transition-state theory on r2SCAN+rVV10 run on clean TiN(100), reaction [C8H17O3P]H* + MoO2Cl2 → [C8H17O3P]MoOCl2(OH)* at a full inhibitor layer of octylphosphonic acid (bound by OctPO3H2 → PC8H18O3* + ½ H2; 5.0 per nm²), 1.78 nm² surface unit cell, gas-phase pressure of 10 Pa (remark: not checked against measurements; from a constrained structure, not a true saddle; the product can fall back, so it assumes a further step that takes 1 s; the top may be a constrained point on the way into the layer; the top may be too high; with estimated vibrations) finished: log10 of the site-normalized net reaction rate in s⁻¹ at 250 °C, with competing channels neglected = 1.7, log10 of the site-normalized net reaction rate in s⁻¹ at 400 °C, with competing channels neglected = 0.5, log10 of the site-normalized net reaction rate in s⁻¹ at 550 °C, with competing channels neglected = -2.0
transition-state theory on r2SCAN+rVV10 run on bare W(110), reaction HfCl4 → HfCl3* + Cl* at a full inhibitor layer of imidazole (bound by imidazole → C3H3N2* + ½ H2; 6.1 per nm²), 1.48 nm² cell, gas at 10 Pa (remark: not checked against measurements; the inhibitors move aside, over an unknown barrier; the product can fall back, so it assumes a further step that takes 1 s; with estimated vibrations) finished: log10 of the site-normalized net reaction rate in s⁻¹ at 150 °C, with competing channels neglected = -19.1, log10 of the site-normalized net reaction rate in s⁻¹ at 250 °C, with competing channels neglected = -18.1, log10 of the site-normalized net reaction rate in s⁻¹ at 350 °C, with competing channels neglected = -17.4
transition-state theory on HSE06-D3(BJ)//r2SCAN+rVV10 run on amorphous SiO2 with 4.1 OH per nm², reaction O-H* + RuCpEt(CO)2 → O-Ru(C5H5)(CO)2* + C2H6 (RuCpEt(CO)2 = dicarbonyl(cyclopentadienyl)(ethyl)ruthenium) at a full inhibitor layer of acetic acid (bound by AcOH + OH* → C2H3O2* + H2O; 3.4 per nm²), 1.45 nm² cell, gas at 10 Pa (remark: not checked against measurements; a higher saddle may lie on the way; a spectator ligand has slipped on or left its metal; an unconfirmed saddle; one patch of a glass that a learned potential made; the separated products may be too high; the slab has a lower form; with estimated vibrations) finished: log10 of the site-normalized net reaction rate in s⁻¹ at 150 °C, with competing channels neglected = -34.2, log10 of the site-normalized net reaction rate in s⁻¹ at 250 °C, with competing channels neglected = -27.9, log10 of the site-normalized net reaction rate in s⁻¹ at 350 °C, with competing channels neglected = -23.6
transition-state theory on rev-vdW-DF2//r2SCAN+rVV10 run on a-HfO2 at 6.7 OH nm⁻² with surface-bound O-Ru(C6H6)(chd·H)* from the Ru(C6H6)(chd) + O-H* step that moves H onto chd, reaction Ru(C6H6)(chd·H)* + H2 → RuH(C6H6)(chd·H)* + H* (with that H on an atom that held the fragment), 1.19 nm² surface unit cell, gas-phase pressure of 10 Pa (remark: not checked against measurements; a barrierless path may exist; a lower path may exist; one patch of a glass that a learned potential made; the product can fall back, so it assumes a further step that takes 1 s; with estimated vibrations) finished: log10 of the site-normalized net reaction rate in s⁻¹ at 150 °C, with competing channels neglected = -17.4, log10 of the site-normalized net reaction rate in s⁻¹ at 250 °C, with competing channels neglected = -16.0, log10 of the site-normalized net reaction rate in s⁻¹ at 350 °C, with competing channels neglected = -15.2, log10 of the site-normalized net reaction rate in s⁻¹ at 450 °C, with competing channels neglected = -14.6
transition-state theory on r2SCAN+rVV10 run on pristine Cu(111), reaction HfCl4 → HfCl3* + Cl* at a full inhibitor layer of 1,2-ethanedithiol (bound by ethanedithiol → C2H5S2* + ½ H2; 6.1 per nm²), less one molecule per cell,, 1.48 nm² surface unit cell, gas-phase pressure of 10 Pa (remark: not checked against measurements; a surface atom is drawn up, over an unknown barrier; an unconfirmed saddle; the product can fall back, so it assumes a further step that takes 1 s; the reference layer relaxed to a lower form; with estimated vibrations) finished: log10 of the site-normalized net reaction rate in s⁻¹ at 150 °C, with competing channels neglected = -23.0, log10 of the site-normalized net reaction rate in s⁻¹ at 250 °C, with competing channels neglected = -19.7, log10 of the site-normalized net reaction rate in s⁻¹ at 350 °C, with competing channels neglected = -18.5
transition-state theory on r2SCAN+rVV10 run on pristine Ru(0001), reaction [C6H15O3Si]* + HfCp2Me2 → Me* + [C6H15O3Si]Hf(C5H5)2Me* (HfCp2Me2 = bis(cyclopentadienyl)dimethylhafnium) at a full inhibitor layer of trimethoxy(propyl)silane (bound by Si(nPr)(OMe)3 → SiC6H15O3* + ½ H2; 1.9 per nm²), 1.57 nm² surface unit cell, gas-phase pressure of 10 Pa (remark: not checked against measurements; an unconfirmed saddle; the product can fall back, so it assumes a further step that takes 1 s; with estimated vibrations) finished: log10 of the site-normalized net reaction rate in s⁻¹ at 150 °C, with competing channels neglected = -10.4, log10 of the site-normalized net reaction rate in s⁻¹ at 250 °C, with competing channels neglected = -11.2, log10 of the site-normalized net reaction rate in s⁻¹ at 350 °C, with competing channels neglected = -11.7